First-principles data

compound, case, method, remark, segregation energy relative to the most stable site in bulk NiSi (negative if bound) [eV]
asymmetric 104° (2 -3 5)/(-1 0 -1) GB in MnP-type NiSi with interstitial O, "site ranked 111 of 156 from the most stable by a learned potential, 0.79 solute atoms per nm²", PBEsol, not checked against measurements; may depend on the cell's size, -0.38